Computed values

| formula | space group | system | method | electron affinity [eV] |
|---|---|---|---|---|
| wurtzite SiGe | P63mc | (10-10) surface, 3.4 Å film, hydrogen-capped | PBE0@PBE | 2.68 |